DFT results

When the surface reaction cyclo[C(CH$_{3}$)(SiCl$_{2}$)CHCHCHCH]* → (MeCp)* + SiCl$_{2}$* over Si-terminated HfSi(210), axis setting b < c < a is calculated with rev-vdW-DF2, the C-Si bond length in the transition state (breaking bond) is 3.14 Å, the ν‡ (magnitude of the imaginary frequency, fixed slab) is 21 cm^-1, the net Bader charge of the adsorbate at the transition state is -1.15 e and the ΔE$_{ZPE}$‡ for the forward reaction is -0.03 eV. We ran rev-vdW-DF2 on SiH$_{3}$CH$_{3}$(ads) → CH$_{3}$(ads) + SiH$_{3}$(ads) on hexagonal MoSi$_{2}$(10$\bar{1}$1) (Si termination) and found that its C-Si bond length in the transition state (breaking bond) is 2.15 Å, its ν‡ (magnitude of the imaginary frequency, fixed slab) is 359 cm^-1, its net Bader charge of the adsorbate at the transition state is -0.12 e and its ΔE$_{ZPE}$‡ for the forward reaction is -0.05 eV. When SiCH3* + H* → CH4* + Si* on Mo5Si3 (110), Si-terminated surface is calculated with rev-vdW-DF2 (remark: a lower path, on which other bonds change too, may exist), the C-Si bond length in the transition state (breaking bond) is 2.21 Å, the carbon-hydrogen distance in the activated complex (bond being formed) is 1.49 Å, the ν‡ (magnitude of the imaginary frequency, fixed slab) is 1248 cm^-1, the net Bader charge of the adsorbate at the transition state is 0.04 e and the ΔE$_{ZPE}$‡ for the forward reaction is -0.08 eV.